a stack of α-In2Se3 (fourfold side down), α-In2Se3 (fourfold side up) and α-In2Se3 (fourfold side down) (bottom to top) in AbBcA BaCcB CaAbC stacking, sites lettered from the bottom, anions in capitals
functional: r2SCAN+rVV10
remark: not checked against measurements
Ev relative to the top-surface vacuum level (maximum at k = 0.30 × ΓM from Γ): -6.652 eV
layer-projected weight of the valence band maximum (VBM) on layer 1 from the bottom: 56 %
layer-projected weight of the valence band maximum (VBM) on layer 2 from the bottom: 44 %
layer-projected weight of the valence band maximum (VBM) on layer 3 from the bottom: 0.00 %
zone-center conduction-band minimum (CBM) measured from the upper-surface vacuum level: -5.802 eV
proportion of the conduction-band-edge state localised in layer 1 from the bottom: 13 %